{"compound": "ordered In0.5Al0.5As0.25P0.5Sb0.25", "space_group": "Pm, No. 6", "method": "PBE", "remark": "doubtful: it includes the strain energy of another functional's geometry", "mixing energy relative to In2Al2P3Sb and In2Al2As3Sb in the Amm2 structure [meV per atom]": 5.062}